Formula	System	Theory	Remark	Nuclear quadrupole coupling constant C_Q of ¹⁷O [MHz]
amorphous InGaZnO4	O atom (bonded to 2 In and 2 Zn; 2.74 Å from the defect) at an O vacancy holding two H (charge 0; as two H on metals; the missing O was bonded to 3 In and 1 Ga; nearest metals Ga at 1.7 Å, In at 2.1 Å, In at 2.3 Å, In at 2.6 Å and Zn at 3.4 Å)	LAK on r2SCAN geometries	such values missed their lab check; a learned potential made the glass	3.35